Simulation summary

KBiSTe [R3m, no. 160] | LDA | formation energy from the elements: -0.75 eV/atom
SrSnSe$_{2}$ [Cm, no. 8] | r2SCAN | formation energy from the elements: -1.40 eV/atom